{"compound": "bare Si(100), with buckled dimers (p(2×2))", "system": "reaction N2H4 → NHNH2* + H* (dissociative adsorption), 1.18 nm² cell", "method": "r2SCAN+rVV10", "remark": "its k-points omit Γ, so the gap may be too wide", "top of the slab's occupied states referenced to vacuum before the step [eV]": -5.35, "slab LUMO energy relative to vacuum before the reaction step [eV]": -4.91}
{"compound": "α-cristobalite SiO2(101) slab terminated by 4.9 single Si–OH groups per nm² of surface", "system": "etch step (*O)3GeF + HCl(g) → (*O)2GeClF + *OH (HCl breaking the Ge-O back bond; Ge in place of the reacting Si atom), 1.63 nm² cell", "method": "r2SCAN+rVV10", "highest occupied orbital energy of the initial slab on the absolute vacuum scale [eV]": -8.28, "lowest unoccupied level of the slab relative to the vacuum level before reaction [eV]": -1.99, "Δμ_z per cell (TS − initial surface, z pointing out of the surface) [e Å]": -0.19}
{"compound": "Ge(111) with one H on every top Ge atom after H→I exchange of 7.2 per nm²", "system": "1.25 nm² cell", "method": "HSE06//r2SCAN+rVV10", "remark": "r2SCAN+rVV10 missed its lab check on level shifts", "highest occupied state of the slab relative to the vacuum level [eV]": -5.18, "lowest empty electronic level of the slab, measured from vacuum [eV]": -4.32}
{"compound": "pristine β-Si3N4(10-10)", "system": "etch step HCl(g) → Cl (on 1 Si) + H (on 1 N) (HCl splitting its H-Cl bond, starting over Si and N), 1.32 nm² cell", "method": "r2SCAN+rVV10", "highest occupied orbital energy of the initial slab on the absolute vacuum scale [eV]": -5.13, "lowest unoccupied level of the slab relative to the vacuum level before reaction [eV]": -3.27, "Δμ_z per cell (TS − initial surface, z pointing out of the surface) [e Å]": 0.02}
{"compound": "Cl:Si(001)-2×1", "system": "reaction GeCl2(g) + Cl* → GeCl3* (insertion in a surface bond) at a surface Ge atom next to Si, 2.36 nm² cell", "method": "r2SCAN+rVV10", "remark": "its k-points omit Γ, so the gap may be too wide", "top of the slab's occupied states referenced to vacuum before the step [eV]": -6.40, "slab LUMO energy relative to vacuum before the reaction step [eV]": -4.56}
{"compound": "hydroxylated monoclinic HfO2(001), with 7.6 bridging OH per nm², after replacing 5.7 OH per nm² by F", "system": "1.05 nm² cell", "method": "HSE06//r2SCAN+rVV10", "highest occupied state of the slab relative to the vacuum level [eV]": -8.71, "lowest empty electronic level of the slab, measured from vacuum [eV]": -2.75}
{"compound": "amorphous Al2O3 with 7.2 OH per nm²", "system": "inhibitor layer of pivalic acid (bound by tBuCOOH + OH* → C5H9O2* + H2O), 1.11 nm² cell, 0.9 molecules per nm²", "method": "r2SCAN+rVV10", "remark": "one patch of a glass that a learned potential made; the slab has a lower form", "slab HOMO energy vs. vacuum [eV]": -6.09, "energy of the slab's lowest empty electronic level with the vacuum level at zero [eV]": -1.53}